First-principles data

yttrium selenide (Y2Se) (Cmcm, no. 63) | r2SCAN+rVV10 | Im ε_inter at ħω = 3 eV 6.8 | Im ε_inter at ħω = 5 eV 6.3
strontium nickel bismuth nitride (Sr2NiBiN) (P4/mmm, no. 123) | r2SCAN | Im ε_inter at ħω = 3 eV 9.7 | Im ε_inter at ħω = 5 eV 5.8
Mn-Co-In compound MnCo4In (F-43m, no. 216) | r2SCAN | Im ε_inter at ħω = 3 eV 12 | Im ε_inter at ħω = 5 eV 6.5
Zr-Ti-Ni compound ZrTiNi4 (F-43m, no. 216) | r2SCAN | Im ε_inter at ħω = 0.5 eV 72 | Im ε_inter at ħω = 0.75 eV 63 | Im ε_inter at ħω = 1 eV 62 | Im ε_inter at ħω = 1.25 eV 68 | Im ε_inter at ħω = 1.5 eV 45 | Im ε_inter at ħω = 2 eV 26